Simulation summary

Formula & System & Functional & Remark & Isotropic hyperfine coupling constant of ¹⁷⁷Hf [MHz] & Dipolar ¹⁷⁷Hf hyperfine coupling constant T (A∥ = a_iso + 2T) [MHz] \\
\hline
monoclinic hafnium dioxide & complex formed by a W substitutional on Hf and a missing Hf atom (W_Hf–v_Hf), charge -1, spin 1/2, about C1 symmetry, nucleus: Hf with 7 O at 2.05 to 2.21 Å, 2.11 Å from the atom with the most spin & PBEsol on HSE06 geometries & this charge is never the stable one; the isotropic part lacks core polarization & -23.8 & -0.20 \\